With transition-state theory on optB88-vdW//r²SCAN+rVV10, we obtain for the reaction O-[C3H9Si]* + Hf(NMe2)4 → O-Hf(NMe2)3* + [C3H9Si]NMe2 (Hf(NMe2)4 = tetrakis(dimethylamido)hafnium) at a full inhibitor layer of (dimethylamino)trimethylsilane (bound by SiMe3(NMe2) + H* → SiC3H9* + C2H7N; 2.7 per nm²) on amorphous WO3 with an OH density of 4.1 nm⁻², as a model of native W oxide (lateral cell area 1.46 nm², under 10 Pa of gas) (remark: not checked against measurements; a lower path may exist; a surface atom is drawn up, over an unknown barrier; an unconfirmed saddle; one patch of a glass that a learned potential made; with estimated vibrations) a log10 of the net rate per site in s⁻¹, ignoring competing reactions (150 °C) of -25.7, a log10 of the net rate per site in s⁻¹, ignoring competing reactions (250 °C) of -21.9 and a log10 of the net rate per site in s⁻¹, ignoring competing reactions (350 °C) of -19.3. With transition-state theory on optB88-vdW//r²SCAN+rVV10, we obtain for the reaction N-H* + Hf(NMe2)4 → N-Hf(NMe2)3* + HNMe2 (Hf(NMe2)4 = tetrakis(dimethylamido)hafnium) at a full inhibitor layer of hexafluoroacetylacetone (enol) (bound by Hhfac + NH2* → C5HO2F6* + NH3; 1.7 per nm²) on amorphous Si3N4 with 4.3 NH2 and 4.3 NH per 100 Å² of surface (lateral cell area 1.16 nm², under 10 Pa of gas) (remark: not checked against measurements; its edge-sharing tetrahedra may be unusually reactive; one patch of a glass that a learned potential made; the slab has a lower form; with estimated vibrations) a log10 of the net rate per site in s⁻¹, ignoring competing reactions (150 °C) of -20.1, a log10 of the net rate per site in s⁻¹, ignoring competing reactions (250 °C) of -17.5 and a log10 of the net rate per site in s⁻¹, ignoring competing reactions (350 °C) of -15.8. Calculations on the reaction Mo(cht)(CO)3 → Mo(cht)(CO)2* + CO (Mo(cht)(CO)3 = tricarbonyl(cycloheptatriene)molybdenum) at a full inhibitor layer of acetic acid (bound by AcOH + OH* → C2H3O2* + H2O; 5.4 per nm²) on OH-terminated amorphous Al2O3 (7.2 OH nm⁻²) (lateral cell area 1.11 nm², under 10 Pa of gas) with transition-state theory on HSE06-D3(BJ)//r²SCAN+rVV10 (remark: not checked against measurements; a surface atom is drawn up, over an unknown barrier; from a constrained structure, not a true saddle; one patch of a glass that a learned potential made; the final products' energy is unknown; the reference layer relaxed to a lower form; the slab has a lower form; with estimated vibrations) yield a log10 of the net rate per site in s⁻¹, ignoring competing reactions (150 °C) of -41.3, a log10 of the net rate per site in s⁻¹, ignoring competing reactions (250 °C) of -33.8 and a log10 of the net rate per site in s⁻¹, ignoring competing reactions (350 °C) of -28.7. Calculations on the reaction Hf(NMe2)4 → HfC8H24N4(H)* (in which the surface's O-H bond parts, with what it took from the surface in brackets; Hf(NMe2)4 = tetrakis(dimethylamido)hafnium) at a full inhibitor layer of pyrrole (bound by pyrrole + OH* → C4H4N* + H2O; 3.3 per nm²) on OH-terminated amorphous HfO2 (6.7 OH nm⁻²) (lateral cell area 1.19 nm², under 10 Pa of gas) with transition-state theory on optB88-vdW//r²SCAN+rVV10 (remark: not checked against measurements; from a constrained structure, not a true saddle; one patch of a glass that a learned potential made; the product can fall back, so it assumes a further step that takes 1 s; the top may be a constrained point on the way into the layer; with estimated vibrations) yield a log10 of the net rate per site in s⁻¹, ignoring competing reactions (150 °C) of 0.2, a log10 of the net rate per site in s⁻¹, ignoring competing reactions (250 °C) of -3.8 and a log10 of the net rate per site in s⁻¹, ignoring competing reactions (350 °C) of -6.5. Calculations on the reaction O-H* + PCl3 → O-PCl2* + HCl on model SiOCH: methylated a-SiO2, 2.8 Si-CH3 nm⁻², 1.4 OH nm⁻² (lateral cell area 1.45 nm², under 10 Pa of gas) with transition-state theory on rev-vdW-DF2//r²SCAN+rVV10 (remark: this method missed its lab check on sticking probabilities; one patch of a glass that a learned potential made; the slab may have a lower form) yield a log10 of the net rate per site in s⁻¹, ignoring competing reactions (150 °C) of -11.3, a log10 of the net rate per site in s⁻¹, ignoring competing reactions (250 °C) of -9.2, a log10 of the net rate per site in s⁻¹, ignoring competing reactions (350 °C) of -7.8 and a log10 of the net rate per site in s⁻¹, ignoring competing reactions (450 °C) of -6.7. Calculations on the reaction MoCl5 → MoCl4* + Cl* at a full inhibitor layer of benzenethiol (bound by PhSH → C6H5* + S* + ½ H2; 2.0 per nm²) on bare Mo(110) surface (lateral cell area 1.54 nm², under 10 Pa of gas) with transition-state theory on rev-vdW-DF2//r²SCAN+rVV10 (remark: not checked against measurements; an upper limit; other bonds change too; the inhibitors move aside, over an unknown barrier; with estimated vibrations) yield a log10 of the net rate per site in s⁻¹, ignoring competing reactions (250 °C) of 4.1, a log10 of the net rate per site in s⁻¹, ignoring competing reactions (400 °C) of 4.1 and a log10 of the net rate per site in s⁻¹, ignoring competing reactions (550 °C) of 4.0. With transition-state theory on rev-vdW-DF2//r²SCAN+rVV10, we obtain for the reaction Hf(NMe2)4 → C8H23HfN4* + H* (by C-H scission; Hf(NMe2)4 = tetrakis(dimethylamido)hafnium) at a full inhibitor layer of methoxytrimethylsilane (bound by SiMe3(OMe) → SiC4H11O* + ½ H2; 2.7 per nm²) on bare W(110) surface (lateral cell area 1.48 nm², under 10 Pa of gas) (remark: not checked against measurements; an unconfirmed saddle; assumes that the H is carried off; with estimated vibrations) a log10 of the net rate per site in s⁻¹, ignoring competing reactions (150 °C) of -16.1, a log10 of the net rate per site in s⁻¹, ignoring competing reactions (250 °C) of -14.3 and a log10 of the net rate per site in s⁻¹, ignoring competing reactions (350 °C) of -13.1. Calculations on the reaction [C6H6N]* + Hf(OtBu)4 → OtBu* + [C6H6N]Hf(OtBu)3 (Hf(OtBu)4 = tetrakis(tert-butoxo)hafnium) at a full inhibitor layer of aniline (bound by aniline → C6H6N* + ½ H2; 5.4 per nm²), less one molecule per cell, on bare Cu(111) surface (lateral cell area 1.48 nm², under 10 Pa of gas) with transition-state theory on optB88-vdW//r²SCAN+rVV10 (remark: not checked against measurements; a higher saddle may lie on the way; a surface atom is drawn up, over an unknown barrier; an inhibitor lifts off the surface, over an unknown barrier; an unconfirmed saddle; with estimated vibrations) yield a log10 of the net rate per site in s⁻¹, ignoring competing reactions (150 °C) of -20.3, a log10 of the net rate per site in s⁻¹, ignoring competing reactions (250 °C) of -17.3 and a log10 of the net rate per site in s⁻¹, ignoring competing reactions (350 °C) of -15.2.